DFT (r2SCAN) predicts that an O atom (bonded to 3 In and 1 Ga; 2.62 Å from the defect) at an O vacancy holding one H (charge +1; as H on metal; the missing O was bonded to 2 In and 2 Zn; nearest metals In at 1.9 Å, In at 2.4 Å, Zn at 2.8 Å, Zn at 2.8 Å and Zn at 3.0 Å) in a-InGaZnO<sub>4</sub> (cooling rate 270 K/ps) (remark: not checked against measurements; a learned potential made the glass; without the cell's charged background, about 0.2 eV higher per unit of positive charge; with the core hole its sign may differ) has an O 1s XPS binding energy shift (initial-state approximation) referenced to the mean of all O sites in the defect-free film of 1.00 eV and an initial-state contribution to the O 1s binding energy shift, referenced to the same atom with no defect present of 0.00 eV.